Calculated properties

[r²SCAN] a-In–Ga–Zn–O with cation ratio In:Ga:Zn = 2:1:3, 12 non-hydroxyl O atoms (those within 4 Å of the defect) at interstitial H (charge +1; as a hydroxyl; nearest metals Zn at 2.3 Å, In at 2.3 Å, Zn at 2.4 Å, Ga at 2.7 Å and Zn at 3.0 Å) (remark: not checked against measurements; a learned potential made the glass; without the cell's charged background, about 0.2 eV higher per unit of positive charge): average initial-state O 1s BE shift vs. the same atoms in the defect-free cell = 0.18 eV
[HSE06 (partly with r2SCAN force constants) + T-matrix and Boltzmann transport] cassiterite (SnO2), F atom occupying an O lattice site (FO), charge +1, no free-carrier scattering, 1e20 defects/cm³, 300 K, relaxation-time approximation (remark: the same calculation in r2SCAN missed its lab check on dopants that give free carriers; the defect's scattering is probably a little low): ν at 50% cumulative κ_L = 2.9 THz, phonon mean free path ℓ at which the normalised accumulated κ is 50% = 83 nm
[RPBE//r2SCAN+rVV10] initially unpassivated copper (111) surface with oxygen adsorbed to an areal density of 18.2 atoms/nm², reaction 1/2 O2(g) → O(surface), 0.66 nm² cell (remark: r2SCAN+rVV10 missed its lab check; a rebuilt layer, which a real surface needn't reach; r2SCAN+rVV10's magnetism here may be an artefact): avg. reaction energy, zero to current coverage = -0.89 eV, average reaction energy from 13.7 per nm² to this coverage = -0.61 eV
[scalar-relativistic r2SCAN] isolated neutral B–Ge diatomic system, lowest electronic state found, positive if the Ge end is positive: μ(R = 0.1 Å) = 2.68 D, μ(R = 0.125 Å) = 0.43 D, μ(R = 0.15 Å) = 0.07 D, μ(R = 0.2 Å) = 0.94 D, μ(R = 0.25 Å) = 2.02 D, μ(R = 0.3 Å) = 2.94 D
[DD-PBE0 on HSE06 geometries] α-quartz SiO2 (space group P3221), C on Si's site next to interstitial O, charge -1, spin 1/2, about C1 symmetry, nucleus: Si with 5 O at 1.64 to 1.84 Å, 1.64 Å from the atom with the most spin (remark: this charge is never the stable one; the isotropic part lacks core polarization): ²⁹Si a_iso = 50.5 MHz, axial component b of the ²⁹Si hyperfine tensor (A∥ = a + 2b) = -1.06 MHz
[RPBE] N diffusion along the Σ = 5 symmetrical [001] tilt boundary on the (310) plane in body-centred cubic Mo (remark: the same calculation in r2SCAN missed its lab check): energy of the segregated solute minus that at its most stable site in bulk Mo = -1.70 eV
[r²SCAN] non-crystalline In-Ga oxide of metal composition In:Ga = 1:5, Ga atom (bonded to 4 O at 1.83 to 1.89 Å) (the 2nd highest in coupling of 3 such), defect-free, quenched sample 1 (remark: such values missed their lab check; a learned potential made the glass): ⁷¹Ga NMR quadrupolar coupling parameter C_Q = 9.1 MHz, quadrupole asymmetry parameter η = 0.82
[B2GP-PLYP-D3(BJ)//ωB97X-D3(BJ)] gas-phase ion-pair dissociation e⁻ + Al(SiCl3)Cl2 → Al(SiCl3)Cl⁺ + Cl⁻ + e⁻ (remark: not checked against measurements): thermochemical onset at 0 K = 8.50 eV
[r2SCAN on HSE06 geometries] Si, As-C pair (As(Si)–C(i)), charge 0, spin 1/2, about Cs symmetry, nucleus: Si with 1 C at 1.85 Å and 3 Si at 2.35 to 2.44 Å, 1.85 Å from the atom with the most spin (remark: sensitive to the k-mesh; the isotropic part lacks core polarization): ²⁹Si a_iso = 32.1 MHz, axial component b of the ²⁹Si hyperfine tensor (A∥ = a + 2b) = -1.01 MHz
[r²SCAN] ZnGaInO4 (space group P2/m), W-H pair (W(In)–H(i)), with its cations ordered, on the In site with 6 O neighbours at a mean 2.19 Å, net spin 1 μB at charge +3 and 2 μB at charge +2 (remark: the pair isn't bound at some charges; this method missed its lab check): (+3/+2) thermodynamic transition level above the valence band edge = 1.57 eV, (+3/+2) thermodynamic transition level below the conduction band edge = 0.22 eV
[r2SCAN-D4//ωB97X-D3(BJ)] gas-phase dissociation WCl5(NEtMe) → WCl4(NEtMe) + Cl (remark: not checked against measurements): bond dissociation energy (BDE) at 0 K = 2.57 eV
[HSE06-D3//r2SCAN+rVV10] acetic acid adsorbed on bare rutile TiO2(110), coverage 0.87 per nm², intact (remark: depends on the slab's thickness; at best metastable, as a reacted form is lower in r2SCAN+rVV10): E_ads (negative for stable adsorption) = -1.55 eV
[HSE] beta-Si3N4, Cd atom occupying a Si lattice site (CdSi), with the pure elements as reservoirs (remark: not checked against measurements): ΔH_f (E_F = E_VBM + E_g/2) = 5.60 eV, stable charge state q at midgap E_F = -2 e, charge-state -1 formation energy (E_F at the VB maximum) = 9.92 eV, charge-state -2 formation energy (E_F at the VB maximum) = 11.37 eV
[r2SCAN+rVV10] lone Se atom on a substrate-free pristine SiO2 bilayer with a hexagonal lattice, at the transition state for passing through: strain energy of the sheet = 0.20 eV, net magnetic moment = 2 μB
[r²SCAN] the Σ3 (771)/(113)[1-10] asymmetric tilt grain boundary in fcc Al: minimum Al–Al separation = 2.73 Å
[HSE06 on r2SCAN+rVV10 geometries] zincblende GaN containing substitutional Be (8.33 at.%, cation basis) and O (8.33 at.%, anion basis), stress-free, one quasi-random Ga44Be4N44O4 cell (remark: not checked against measurements): VBM relative to wurtzite, aligned at the anions = 0.02 eV, CBM offset from the wurtzite phase with alignment at the anions = -0.16 eV